| Formula | Space group | Case | Functional | Result |
|---|---|---|---|---|
| cubic HfTiCr$_{4}$ | F$\bar{4}$3m | neutral Cr-on-Hf antisite defect (CrHf), 24-atom supercell | DFT (r2SCAN) | density of states within about 0.4 eV of the Fermi energy 0.669 states/eV per atom |
| tetragonal RhCo$_{2}$ | P4/nmm | (1 0 1) facet, slab thickness = 10.0 Å | DFT (PBEsol) | work function φ 4.67 eV |
| tetragonal Mg$_{5}$LaY$_{2}$ | I4/mmm | (1 0 0) facet, slab thickness = 5.3 Å | HISS | calculated energy band gap 0.00 eV |
| orthorhombic KInS | Cmcm | (0 0 1) facet, slab thickness = 9.0 Å | hybrid DFT (HSE06) | calculated energy band gap 1.60 eV |
| CaC6 | R-3m | Zr substituting for Ca, 1 in 8 | HISS | density of states within about 0.4 eV of the Fermi energy 0.143 states/eV per atom |
| rhombohedral RbScTl$_{2}$I$_{6}$ | R3 | substitutional Pb on the Tl site (PbTl) (site 1 of 2), site fraction 1/6 | DFT (r2SCAN) | ΔE$_{sub}$ 1.30 eV |
| tetragonal TaW$_{6}$Mo | P4/mmm | - | DFT (r2SCAN) | density of states within about 0.4 eV of the Fermi energy 0.382 states/eV per atom |
| rhombohedral Sc$_{3}$Fe$_{8}$Ga | R3m | substitutional Pt on the Fe site (PtFe) (site 2 of 4), x_Pt = 12.5% | hybrid DFT (HSE06) | density of states within about 0.4 eV of the Fermi energy 0.402 states/eV per atom; electron spin polarization in an energy window around E$_{F}$ -24.98 %; M$_{tot}$ per cell 17.55 Bohr magnetons; highest spin moment of any atom 3.100 Bohr magnetons |